First-principles data

Mg diffusion in fcc Cu along the Σ3 (112) symmetric tilt grain boundary with tilt axis [1-10]
functional: r²SCAN
remark: this method missed its lab check
segregation energy from the Cu lattice interior, most stable bulk site as reference (negative = stable segregation): -0.33 eV